Calculations on a (100) slab of Ba1 Fe1 Mn1 P2 in No. 119 (5.7 Å thick film) with HSE06 hybrid DFT (remark: doubtful: it includes the strain energy of another functional's geometry) yield a surface energy σ of 1.0 J m⁻².
Calculations on a (11-20) slab of Ba1 Bi1 H1 Mg1 in No. 156 (7.2 Å thick film) with DFT (PBEsol) yield a surface energy σ of 0.6 J m⁻².
Calculations on the (11-20) surface of HfZr2SiC4 in P3m1 (8.6 Å film) with r2SCAN meta-GGA yield a surface energy σ of 1.5 J m⁻².
Calculations on a (100) slab of In1 Ni4 Sn6 in No. 121 (10.1 Å thick film) with r2SCAN meta-GGA yield a surface energy σ of 0.8 J m⁻².